* rhombohedral Ni3Si4 in R-3m, No. 166, (10-14) facet: r²SCAN adsorption energy of N by r2SCAN -0.49 eV
* Mo2GaC MAX phase, (0001) facet: r²SCAN adsorption energy of N by r2SCAN -1.68 eV, adsorption energy of O by r2SCAN -1.56 eV, adsorption energy of N less that of O by r2SCAN -0.12 eV